First-principles data

According to transition-state theory on optB88-vdW//r2SCAN+rVV10, the reaction O-H* + HfCl4 → O-HfCl3* + HCl at a full inhibitor layer of 1,2,4-triazole (bound by triazole + OH* → C2H2N3* + H2O; 4.2 per nm²) on amorphous HfO2 with 6.7 OH per nm² (1.19 nm² cell, gas at 10 Pa) (remark: not checked against measurements; from a constrained structure, not a true saddle; one patch of a glass that a learned potential made; with estimated vibrations) has a log k (base 10, k in s⁻¹) for the surface reaction from the adsorbed state at 250 °C of -11.4.
According to transition-state theory on optB88-vdW//r2SCAN+rVV10, the reaction Hf(NMe2)4 → C8H23HfN4* + H* (by C-H scission; Hf(NMe2)4 = tetrakis(dimethylamido)hafnium) at a full inhibitor layer of 1-octanethiol (bound by OctSH → C8H17S* + ½ H2; 6.1 per nm²) on W (110), bare (1.48 nm² cell, gas at 10 Pa) (remark: not checked against measurements; from a constrained structure, not a true saddle; the final products' energy is unknown; with estimated vibrations) has a log10 of the net rate per site in s⁻¹ at 150 °C, ignoring competing reactions of -147.4, a log10 of the net rate per site in s⁻¹ at 250 °C, ignoring competing reactions of -120.6 and a log10 of the net rate per site in s⁻¹ at 350 °C, ignoring competing reactions of -102.3.
At the optB88-vdW//r2SCAN+rVV10 level, the reaction Ru(PhEt)(Et-chd) → Ru(PhEt)* + Et-chd (Ru(PhEt)(Et-chd) = (1-ethyl-1,4-cyclohexadiene)(ethylbenzene)ruthenium) on a-SiO₂ surface covered with fluorine at 4.1 atoms/nm² (1.45 nm² cell) (remark: not checked against measurements; a structure isn't fully relaxed; one patch of a glass that a learned potential made; the slab has a lower form) shows a reaction energy from the separated reactants to the separated products of 2.66 eV.
At the rev-vdW-DF2//r2SCAN+rVV10 level, triisobutylaluminium adsorbed on a full inhibitor layer of (dimethylamino)trimethylsilane (bound by SiMe3(NMe2) → SiC5H14N* + ½ H2; 1.9 per nm²) on Ru (0001), bare (1.57 nm² cell) (remark: not checked against measurements; the inhibitors move aside, over an unknown barrier) shows a ΔE_ads for the molecularly adsorbed state (negative = stable) of -0.86 eV.
At the transition-state theory on rev-vdW-DF2//r2SCAN+rVV10 level, the reaction MoO2(acac)2 → C10H13MoO6* + H* (by C-H scission, with the H going to the surface's N; MoO2(acac)2 = bis(acetylacetonato)dioxomolybdenum) on pristine (100) surface of TiN (1.78 nm² cell, gas at 10 Pa) (remark: this method missed its lab check on sticking probabilities; crowded by its periodic images; the adsorbed molecule has a nearly broken bond; with estimated vibrations) shows a log k (base 10, k in s⁻¹) for the surface reaction from the adsorbed state at 250 °C of 2.2.
At the transition-state theory on rev-vdW-DF2//r2SCAN+rVV10 level, the reaction O-[C4H12NSi]* + WCl5 → O-WCl4* + [C4H12NSi]Cl at a full inhibitor layer of bis(dimethylamino)dimethylsilane (bound by SiMe2(NMe2)2 + H* → SiC4H12N* + C2H7N; 1.8 per nm²) on a-Al₂O₃ slab with 7.2 surface OH per nm² (1.11 nm² cell, gas at 10 Pa) (remark: not checked against measurements; from a constrained structure, not a true saddle; one patch of a glass that a learned potential made; the slab has a lower form; the true top may be higher; with estimated vibrations) shows a log k_b (base 10, backward reaction, s⁻¹) at 400 °C of 7.8 and a log10 of the reaction probability at 400 °C of -3.4.
At the optB88-vdW//r2SCAN+rVV10 level, the reaction [C2H3O2]* + Hf(OiPr)4 → OiPr* + [C2H3O2]Hf(OiPr)3* (Hf(OiPr)4 = tetraisopropoxohafnium) at a full inhibitor layer of acetic acid (bound by AcOH → C2H3O2* + ½ H2; 6.7 per nm²), less one molecule per cell, on Cu (111), bare (1.48 nm² cell) (remark: not checked against measurements) shows an adsorbed-product state energy with respect to the isolated reactants of -1.05 eV.